## Ba5Eu8Zn4O21 (I4/m, tetragonal)
r2SCAN results
bulk over shear modulus: 2.27
longitudinal sound speed: 5.11 km/s
transverse sound speed: 2.69 km/s
mean sound speed: 3.01 km/s
Debye temperature: 365 K
minimum lattice thermal conductivity: 0.97 W/(m K)

## YScTe2 (R-3m, rhombohedral)
r2SCAN+rVV10 results
formation energy: -1.41 eV per atom